Computed values

r²SCAN gives TbYCu₂O₄ in P3̄m1 a conduction-band effective mass parallel to the ab plane of 0.75 mₑ and an effective mass of electrons along the crystallographic c axis of 0.91 mₑ.
r²SCAN predicts that Mg2Pt in I4/mcm has a width of the hyperbolic region of 0.14 eV and a mean interband ε″ (800–2500 nm) of 22.
HSE predicts that MgV₂O₆ in Amm2 has a calculated band gap of 3.66 eV.
r2SCAN+U shifted to the HSE06 gap gives Tl₂CrF₅ in P4/mmm an ordinary refractive index at 589 nm of 1.70 and a n (E ∥ c, λ = 589 nm) of 1.71.